First-principles data

Task: estimate the transition-state theory on HSE06-D3(BJ)//r2SCAN+rVV10 result for tetrakis(ethylmethylamido)hafnium adsorbed on a full inhibitor layer of ethanol (bound by EtOH + OH* → C2H5O* + H2O; 5.9 per nm²) on amorphous HfO₂ with 6.7 OH/nm² (1.19 nm² cell) (remark: not checked against measurements; crowded by its periodic images; one patch of a glass that a learned potential made; with estimated vibrations).
Answer: Arrhenius E_des for intact molecular desorption at 250 °C 0.91 eV, log10 of the first-order rate constant for molecular desorption in s⁻¹ at 150 °C 9.6, log10 of the first-order rate constant for molecular desorption in s⁻¹ at 250 °C 11.7 and log10 of the first-order rate constant for molecular desorption in s⁻¹ at 350 °C 13.1